Ti5InBi2 [I4/mcm], (101) surface, 12.0 Å film / r2SCAN+SOC / work function Φ: 3.95 eV